DFT results

rhodium metal (Rh), (111) slab, 8.8 Å slab | r2SCAN | E_surf: 2.29 J m⁻²
barium aluminum tantalate (Ba₂AlTaO₆) in Fm3̄m, cubic | PBEsol | a-axis lattice constant: 7.966 Å | D_calc: 7.603 g/cc | mean nearest-neighbour (NN) spacing: 2.146 Å | mean nearest-neighbour (NN) distance of barium for a coordination number of 12: 2.816 Å
HfZrC2 in P4/mmm, (110) surface, 4.7 Å film | LDA (remark: doubtful: it includes the strain energy of another functional's geometry) | E_surf: 2.23 J m⁻²
Hf₃TiC₂N₂ in R3m, rhombohedral, neutral Hf monovacancy (site 3 of 3), 32-atom cell, μi = μi(pure element) | r2SCAN | defect formation energy: 5.15 eV